DFT results

* alpha-quartz SiO₂ (P3₂21), (V_{O}–P_{Si}) defect complex, charge 0, spin 1/2, about C1 symmetry, nucleus: O with 1 P at 1.60 Å and 1 Si at 1.63 Å, 3.13 Å from the atom with the most spin: PBEsol on HSE06 geometries ¹⁷O Fermi contact term 5.69 MHz, anisotropic ¹⁷O hyperfine coupling constant b (A∥ = a + 2b) -3.25 MHz, ¹⁷O CQ -6.98 MHz, Voronoi spin population of the atom 0.018 electrons
* monoclinic HfO2 (P21/c), Nb on Hf's site, charge -1, spin 1, about C1 symmetry, nucleus: O with 3 Hf at 2.13 to 2.21 Å and 1 Nb at 2.22 Å, 2.22 Å from the atom with the most spin: PBEsol on HSE06 geometries ¹⁷O Fermi contact term 2.17 MHz, anisotropic ¹⁷O hyperfine coupling constant b (A∥ = a + 2b) -1.80 MHz, ¹⁷O CQ -0.83 MHz, Voronoi spin population of the atom 0.067 electrons
* alpha-Al₂O₃, Si_{Al}, charge 0, spin 1/2, about C3 symmetry, nucleus: O with 3 Al at 1.80 to 1.92 Å, 2.32 Å from the atom with the most spin, mean of 3 alike: HSE06 hybrid DFT (remark: this charge is never the stable one) ¹⁷O Fermi contact term -101 MHz, anisotropic ¹⁷O hyperfine coupling constant b (A∥ = a + 2b) -12.3 MHz, ¹⁷O CQ 2.42 MHz, asymmetry parameter of the electric-field-gradient (EFG) tensor 0.77, Voronoi spin population of the atom 0.089 electrons, s-orbital spin population in the atom's PAW sphere 0.011 electrons